First-principles data

* BiCaLaO₆Sr (space group Pc): r2SCAN maximum thickness-extensional electromechanical coupling k_t² 0.26 %, d_33,max 2.4 pC/N, highest longitudinal piezoelectric stress constant 0.29 C/m², maximum effective transverse piezoelectric coefficient e31,f 0.30 C/m², maximum longitudinal piezoelectric voltage coefficient 13.5 mV m/N, maximum energy harvesting figure of merit e31,f²/ε 0.5 GPa
* BaGeO₉Si₃ (space group P6̄c2): r2SCAN maximum thickness-extensional electromechanical coupling k_t² 0.0 %, d_33,max 0.4 pC/N, highest longitudinal piezoelectric stress constant 0.06 C/m², maximum effective transverse piezoelectric coefficient e31,f 0.08 C/m², maximum longitudinal piezoelectric voltage coefficient 6.2 mV m/N, maximum energy harvesting figure of merit e31,f²/ε 0.1 GPa
* Br₅K₂Mn (space group Cmcm): a symmetry test for piezoelectricity maximum thickness-extensional electromechanical coupling k_t² 0.0 %, d_33,max 0.0 pC/N, absolute c-axis piezoelectric strain coefficient d_33 0.0 pC/N, highest longitudinal piezoelectric stress constant 0.00 C/m², maximum effective transverse piezoelectric coefficient e31,f 0.00 C/m², maximum longitudinal piezoelectric voltage coefficient 0.0 mV m/N
* Cd₃SSe₂ (space group Cmc2₁): r2SCAN maximum thickness-extensional electromechanical coupling k_t² 1.4 %, d_33,max 7.5 pC/N, highest longitudinal piezoelectric stress constant 0.33 C/m², maximum effective transverse piezoelectric coefficient e31,f 0.34 C/m², maximum longitudinal piezoelectric voltage coefficient 81.6 mV m/N, maximum energy harvesting figure of merit e31,f²/ε 1.3 GPa
* ErI₆Li₃ (space group C2): r2SCAN+rVV10 maximum thickness-extensional electromechanical coupling k_t² 3.6 %, d_33,max 15.4 pC/N, highest longitudinal piezoelectric stress constant 0.30 C/m², maximum effective transverse piezoelectric coefficient e31,f 0.23 C/m², maximum longitudinal piezoelectric voltage coefficient 171.3 mV m/N, maximum energy harvesting figure of merit e31,f²/ε 0.6 GPa
* SeZn: r2SCAN maximum thickness-extensional electromechanical coupling k_t² 0.0 %, d_33,max 0.1 pC/N, highest longitudinal piezoelectric stress constant 0.00 C/m², maximum effective transverse piezoelectric coefficient e31,f 0.00 C/m², maximum longitudinal piezoelectric voltage coefficient 0.6 mV m/N, maximum energy harvesting figure of merit e31,f²/ε 0.0 GPa
* GdI₆K₃ (space group P2₁/c): a symmetry test for piezoelectricity maximum thickness-extensional electromechanical coupling k_t² 0.0 %, d_33,max 0.0 pC/N, absolute c-axis piezoelectric strain coefficient d_33 0.0 pC/N, highest longitudinal piezoelectric stress constant 0.00 C/m², maximum effective transverse piezoelectric coefficient e31,f 0.00 C/m², maximum longitudinal piezoelectric voltage coefficient 0.0 mV m/N
* Ca2FeAlPO3 (space group P4/nmm): a symmetry test for piezoelectricity maximum thickness-extensional electromechanical coupling k_t² 0.0 %, d_33,max 0.0 pC/N, absolute c-axis piezoelectric strain coefficient d_33 0.0 pC/N, highest longitudinal piezoelectric stress constant 0.00 C/m², maximum effective transverse piezoelectric coefficient e31,f 0.00 C/m², maximum longitudinal piezoelectric voltage coefficient 0.0 mV m/N
* Cr₃MoO₆ (space group R3): r2SCAN+U, with HSE06's ε∞ maximum thickness-extensional electromechanical coupling k_t² 0.4 %, maximum longitudinal piezoelectric voltage coefficient 12.3 mV m/N, maximum energy harvesting figure of merit e31,f²/ε 0.3 GPa, largest squared coupling factor of the thickness-shear mode 0.3 %
* Ga₂GeN₄Zn (space group Pmn2₁): r2SCAN maximum thickness-extensional electromechanical coupling k_t² 1.3 %, d_33,max 2.5 pC/N, highest longitudinal piezoelectric stress constant 0.71 C/m², maximum effective transverse piezoelectric coefficient e31,f 0.59 C/m², maximum longitudinal piezoelectric voltage coefficient 25.6 mV m/N, maximum energy harvesting figure of merit e31,f²/ε 3.7 GPa
* zinc-blende MgS: r2SCAN maximum thickness-extensional electromechanical coupling k_t² 2.1 %, d_33,max 5.5 pC/N, highest longitudinal piezoelectric stress constant 0.35 C/m², maximum effective transverse piezoelectric coefficient e31,f 0.31 C/m², maximum longitudinal piezoelectric voltage coefficient 93.7 mV m/N, maximum energy harvesting figure of merit e31,f²/ε 1.7 GPa
* LuO₉P₃ (space group Cc): r2SCAN maximum thickness-extensional electromechanical coupling k_t² 1.0 %, d_33,max 3.0 pC/N, highest longitudinal piezoelectric stress constant 0.16 C/m², maximum effective transverse piezoelectric coefficient e31,f 0.23 C/m², maximum longitudinal piezoelectric voltage coefficient 62.1 mV m/N, maximum energy harvesting figure of merit e31,f²/ε 1.1 GPa
* LiNbO3-type FeO₃Sc (space group R3c): r2SCAN+U, with HSE06's ε∞ maximum thickness-extensional electromechanical coupling k_t² 3.7 %, maximum longitudinal piezoelectric voltage coefficient 28.1 mV m/N, maximum energy harvesting figure of merit e31,f²/ε 0.3 GPa, largest squared coupling factor of the thickness-shear mode 1.4 %
* HgZn3Te4 (space group Pmn21): r2SCAN+rVV10 maximum thickness-extensional electromechanical coupling k_t² 0.0 %, d_33,max 1.09 pC/N, highest longitudinal piezoelectric stress constant 0.06 C/m², maximum effective transverse piezoelectric coefficient e31,f 0.04 C/m², maximum longitudinal piezoelectric voltage coefficient 10.2 mV m/N, maximum energy harvesting figure of merit e31,f²/ε 0.0 GPa
* MgMnTe₂ (space group I4̄2d): r2SCAN, with PBEsol+U's ε∞ maximum thickness-extensional electromechanical coupling k_t² 0.1 %, maximum longitudinal piezoelectric voltage coefficient 31.4 mV m/N, maximum energy harvesting figure of merit e31,f²/ε 0.1 GPa, largest squared coupling factor of the thickness-shear mode 0.4 %
* B₂BaO₇Sb₂ (space group Pnma): a symmetry test for piezoelectricity maximum thickness-extensional electromechanical coupling k_t² 0.0 %, d_33,max 0.0 pC/N, absolute c-axis piezoelectric strain coefficient d_33 0.0 pC/N, highest longitudinal piezoelectric stress constant 0.00 C/m², maximum effective transverse piezoelectric coefficient e31,f 0.00 C/m², maximum longitudinal piezoelectric voltage coefficient 0.0 mV m/N
* wurtzite-stannite Cu₂GeS₄Zn (space group Pmn2₁): r2SCAN maximum thickness-extensional electromechanical coupling k_t² 0.2 %, d_33,max 1.4 pC/N, highest longitudinal piezoelectric stress constant 0.15 C/m², maximum effective transverse piezoelectric coefficient e31,f 0.17 C/m², maximum longitudinal piezoelectric voltage coefficient 15.2 mV m/N, maximum energy harvesting figure of merit e31,f²/ε 0.3 GPa
* Mg₂S₃Zn (space group Cc): r2SCAN+rVV10 maximum thickness-extensional electromechanical coupling k_t² 1.6 %, d_33,max 4.8 pC/N, highest longitudinal piezoelectric stress constant 0.33 C/m², maximum effective transverse piezoelectric coefficient e31,f 0.30 C/m², maximum longitudinal piezoelectric voltage coefficient 74.9 mV m/N, maximum energy harvesting figure of merit e31,f²/ε 1.5 GPa
* ordered Hf₀.₅Zr₀.₅O₂ (space group P2₁): r2SCAN maximum thickness-extensional electromechanical coupling k_t² 2.8 %, d_33,max 3.1 pC/N, highest longitudinal piezoelectric stress constant 1.44 C/m², maximum effective transverse piezoelectric coefficient e31,f 1.51 C/m², maximum longitudinal piezoelectric voltage coefficient 15.4 mV m/N, maximum energy harvesting figure of merit e31,f²/ε 10.2 GPa
* HgLi₂O₄Si (space group I4̄2m): r2SCAN maximum thickness-extensional electromechanical coupling k_t² 2.4 %, d_33,max 5.7 pC/N, highest longitudinal piezoelectric stress constant 0.70 C/m², maximum effective transverse piezoelectric coefficient e31,f 0.63 C/m², maximum longitudinal piezoelectric voltage coefficient 53.5 mV m/N, maximum energy harvesting figure of merit e31,f²/ε 4.9 GPa